monoclinic RbAsP2O7 (C2)
functional: r²SCAN
ΔHf: -2.1 eV/atom

monoclinic Be3SiO5 (P21)
functional: r²SCAN
cell volume per atom: 8 A^3/atom

monoclinic Sn2As5 (C2/m)
functional: r²SCAN
incompressibility: 16 GPa

tetragonal HfTi2O6 (I41/amd), (100) slab
functional: r2SCAN+rVV10
surface energy per unit area: 1.0 J/m²

orthorhombic TaPt2 (Cmcm)
functional: linear response in r2SCAN
r2SCAN electron-phonon coupling strength: 0.41

LuY6SbSe7 (F-43m)
functional: r²SCAN
density ρ: 5.85 g/cc
energy above the lowest-energy combination of other phases: 10 meV per atom
cohesive energy: 5.28 eV/atom
electronic DOS g(EF): 0.36 per eV per atom

cubic SrBiTiNbO6 (F-43m)
functional: r²SCAN
plasma energy (minimum over polarisation directions): 4.21 eV
middle principal plasma frequency normalised by the highest: 1
solar-weighted absorptance of a planar surface: 37 %
T_vis (daylight, 10 nm thick film): 85 %
−Re(ε)/Im(ε) at a wavelength of 633 nm: 2.21
reflectivity R(λ = 633 nm): 71 %

MgZr3N (Pm-3m)
functional: r²SCAN
electrical resistivity due to phonon scattering at 300 K in the direction of highest conductivity (r²SCAN plus any spin-orbit coupling correction): 33.14 μΩ·cm

orthorhombic InAlSe3 (Cmc21)
functional: rev-vdW-DF2
cell volume per atom: 26 A^3/atom

cubic CsCu3S3 (Pm-3n), (111) slab
functional: r²SCAN
vacuum work function: 4.5 eV

2H-copper aluminum dioxide (P63/mmc), temperature: 300
functional: r²SCAN
κL along c at 300 K (r2SCAN-BTE): 79.63 W/m·K
expt.: CuAlO2 (delafossite, R-3m): thermal conductivity 3.5 W/(m K) (298 K, bulk material)

CuCr2Te4 (Fd-3m)
functional: phonons alone in PBEsol, with the spins held in order, at 300 K
intrinsic (phonon-limited) resistivity ρ at 300 K: 59.05 μΩ·cm
phonon-limited electron mean free path at 300 K: 15.8 nm

monoclinic MgSiSe3 (Cm)
functional: r²SCAN
calculated smallest direct gap: 0.86 eV

monoclinic Cu2HfSe3 (C2/m)
functional: HSE06
ΔHf: -0.9 eV/atom

tetragonal TiNbO4 (I41md)
functional: r²SCAN
ΔHf: -3.0 eV/atom

triclinic Cu3Cd6In3Sn2S14 (P1)
functional: r2SCAN+rVV10
ΔHf: -0.7 eV/atom

SiB4O8 (C2), temperature: 900
functional: r²SCAN
κL along c at 900 K (r2SCAN-BTE): 10.29 W/m·K

RbSrSb (P4/nmm)
functional: r²SCAN
density ρ: 3.54 g/cc
energy above the lowest-energy combination of other phases: 18 meV per atom
cohesive energy: 2.66 eV/atom

orthorhombic La3RuN4S (Pnma)
functional: r²SCAN
ΔHf: -1.2 eV/atom

Cu2GeSe3 (Pnma), (100) surface
functional: r²SCAN
surface energy per unit area: 0.2 J/m²

orthorhombic InGa2N3 (Pna21)
functional: r2SCAN+rVV10
net magnetization: 0.0 μB/atom

orthorhombic LiBaYSe3 (Cmcm)
functional: r2SCAN+rVV10
ΔHf: -2.1 eV/atom

Sc2HfAu3 (P21/m)
functional: r²SCAN
cell volume per atom: 20 A^3/atom

monoclinic ordered Ge0.75Si0.25O2 (P21/c)
functional: r²SCAN
density ρ: 5.78 g/cc
cohesive energy: 5.29 eV/atom

triclinic Cd2B9N9 (P-1)
functional: r2SCAN, for the best-conducting or the mean polarisation
energy of the lowest-lying plasmon mode for the most conducting or the mean polarization: 1.66 eV

orpiment (arsenious sulfide) (P21/c), temperature: 600, bands: hse06, doping: 21
functional: r2SCAN's bands fitted to HSE06's (with spin-orbit coupling)
HSE06+SOC band gap of the bands used (negative for band overlap): 2.71 eV

cubic Laves phase TaBe2
functional: PBEsol
density ρ: 9.74 g/cc
energy above the lowest-energy combination of other phases: 30 meV per atom
electronic DOS g(EF): 0.56 per eV per atom
expt.: density 9.79 g/cm³ (powder, pycnometry)

hexagonal MnFeB6 (P-6m2)
functional: r²SCAN
incompressibility: 219 GPa

cubic Ba6ZrO8 (Fm-3m)
functional: HSE06
calculated band gap: 4.0 eV

trigonal GeSiBr (P-3m1)
functional: r2SCAN, over all directions
me*: 0.17 mₑ

orthorhombic Ti4ZnSi2B4 (Cmmm)
functional: linear response in r2SCAN
electron-phonon mass enhancement parameter λ: 0.33

tetragonal TiNb2C3 (I41/amd)
functional: r²SCAN
shear modulus G: 216 GPa
Young's modulus of elasticity: 523 GPa